{"formula": "a-InGaZnO (In:Ga:Zn = 5:1:6)", "case": "O vacancy (charge +1; the missing O was bonded to 2 In and 2 Zn; nearest metals In at 2.0 Å, Zn at 2.0 Å, In at 2.5 Å, Zn at 2.7 Å and Zn at 3.1 Å)", "xc": "HSE06", "remark": "not checked against measurements; a learned potential made the glass; it may ionize in a larger cell", "E(q) − [E(q+1) + E(q−1)]/2 (positive means charge state q is never stable) [eV]": 0.07}
{"formula": "low-density amorphous InGaZnO₄ (5.24 g/cm³)", "case": "O vacancy (charge +1; the missing O was bonded to 2 In and 1 Zn; nearest metals In at 2.0 Å, In at 2.0 Å, Zn at 2.2 Å, Zn at 3.1 Å and Ga at 3.1 Å)", "xc": "HSE06", "remark": "not checked against measurements; a learned potential made the glass", "E(q) − [E(q+1) + E(q−1)]/2 (positive means charge state q is never stable) [eV]": 0.74}
{"formula": "a-InGaZnO (In:Ga:Zn = 1:2:1)", "case": "O vacancy holding one H (charge 0; as H on metal; the missing O was bonded to 1 In, 1 Ga and 1 Zn; nearest metals In at 2.0 Å, Zn at 2.1 Å, Ga at 2.5 Å, Ga at 3.2 Å and Zn at 3.5 Å)", "xc": "HSE06", "remark": "not checked against measurements; a learned potential made the glass", "E(q) − [E(q+1) + E(q−1)]/2 (positive means charge state q is never stable) [eV]": 1.09}
{"formula": "gallium zinc oxide (amorphous, 2 Ga per 1 Zn)", "case": "O vacancy (charge +1; the missing O was bonded to 3 Ga; nearest metals Ga at 1.8 Å, Ga at 1.8 Å, Ga at 2.6 Å, Ga at 3.5 Å and Ga at 3.5 Å)", "xc": "HSE06", "remark": "not checked against measurements; a learned potential made the glass", "E(q) − [E(q+1) + E(q−1)]/2 (positive means charge state q is never stable) [eV]": 1.01}
{"formula": "amorphous Ga₂O₃ (a-Ga₂O₃)", "case": "O vacancy (charge +1; the missing O was bonded to 3 Ga; nearest metals Ga at 1.7 Å, Ga at 2.5 Å, Ga at 2.6 Å, Ga at 3.6 Å and Ga at 3.6 Å)", "xc": "HSE06", "remark": "not checked against measurements; a learned potential made the glass", "E(q) − [E(q+1) + E(q−1)]/2 (positive means charge state q is never stable) [eV]": 0.44}
{"formula": "indium zinc oxide (amorphous, 1 In per 1 Zn)", "case": "O vacancy (charge +1; the missing O was bonded to 1 In and 2 Zn; nearest metals Zn at 1.7 Å, Zn at 1.9 Å, In at 2.1 Å, Zn at 3.4 Å and Zn at 3.5 Å)", "xc": "HSE06", "remark": "not checked against measurements; a learned potential made the glass", "E(q) − [E(q+1) + E(q−1)]/2 (positive means charge state q is never stable) [eV]": 0.52}
{"formula": "indium zinc oxide (amorphous, 1 In per 3 Zn)", "case": "O vacancy (charge +1; the missing O was bonded to 2 In and 2 Zn; nearest metals In at 1.8 Å, Zn at 2.3 Å, In at 2.6 Å, Zn at 3.2 Å and Zn at 3.3 Å)", "xc": "HSE06", "remark": "not checked against measurements; a learned potential made the glass; it may ionize in a larger cell", "E(q) − [E(q+1) + E(q−1)]/2 (positive means charge state q is never stable) [eV]": 0.81}
{"formula": "gallium zinc oxide (amorphous, 5 Ga per 1 Zn)", "case": "O vacancy (charge +1; the missing O was bonded to 3 Ga and 1 Zn; nearest metals Ga at 1.6 Å, Zn at 2.2 Å, Ga at 2.5 Å, Ga at 2.5 Å and Ga at 3.2 Å)", "xc": "HSE06", "remark": "not checked against measurements; a learned potential made the glass", "E(q) − [E(q+1) + E(q−1)]/2 (positive means charge state q is never stable) [eV]": 0.18}